DFT results

## bixbyite In2O3 [Ia-3], K on In's site, on the 8a site with 6 O neighbours at a mean 2.18 Å
DFT (r2SCAN) results
remark: this charge state isn't settled
nearest-neighbour K–O distance, charge state -1: 2.48 angstrom
displacement of K from the lattice site in charge state -1: 0.11 angstrom
nearest-neighbour K–O distance, charge state -2: 2.49 angstrom
displacement of K from the lattice site in charge state -2: 0.01 angstrom

## ZrSiO4 [I41/amd], K on Zr's site
DD-RSH-CAM results
remark: this charge state isn't settled
nearest-neighbour K–O distance, charge state +1: 2.38 angstrom
displacement of K from the lattice site in charge state +1: 0.34 angstrom
nearest-neighbour K–O distance, charge state 0: 2.31 angstrom
displacement of K from the lattice site in charge state 0: 0.23 angstrom
nearest-neighbour K–O distance, charge state -1: 2.31 angstrom
displacement of K from the lattice site in charge state -1: 0.21 angstrom

## ZnInGaO4 [R3m], K on Zn's site
DD-RSH-CAM results
nearest-neighbour K–O distance, charge state +1: 2.33 angstrom
displacement of K from the lattice site in charge state +1: 1.00 angstrom
nearest-neighbour K–O distance, charge state 0: 2.30 angstrom
displacement of K from the lattice site in charge state 0: 0.12 angstrom
nearest-neighbour K–O distance, charge state -1: 2.29 angstrom
displacement of K from the lattice site in charge state -1: 0.10 angstrom

## ferroelectric orthorhombic HfO₂, K_Hf
DFT (r2SCAN) results
remark: this charge state isn't settled
nearest-neighbour K–O distance, charge state -3: 2.29 angstrom
displacement of K from the lattice site in charge state -3: 0.10 angstrom

## β-Ga₂O₃, K_Ga, 4i Wyckoff site, 6 O neighbours, mean distance 2.00 Å
DD-RSH-CAM results
nearest-neighbour K–O distance, charge state 0: 2.28 angstrom
displacement of K from the lattice site in charge state 0: 0.15 angstrom
nearest-neighbour K–O distance, charge state -1: 2.29 angstrom
displacement of K from the lattice site in charge state -1: 0.28 angstrom
nearest-neighbour K–O distance, charge state -2: 2.29 angstrom
displacement of K from the lattice site in charge state -2: 0.21 angstrom

## α-MoO₃ [Pnma], Kᵢ
r2SCAN+rVV10 results
nearest-neighbour K–O distance, charge state +1: 2.24 angstrom

## Si2ON2 [Cmc21], interstitial K
DFT (r2SCAN) results
remark: this charge state isn't settled
nearest-neighbour K–O distance, charge state -1: 2.44 angstrom
nearest-neighbour K–O distance, charge state -2: 2.46 angstrom